Computed values

formula	symmetry	case	method	calculated minimum direct energy gap [eV]
Al2Ga4P3As3	P-4m2, No. 115	+4.5% uniaxial strain along [100], other dimensions held	DD-RSH-CAM	1.734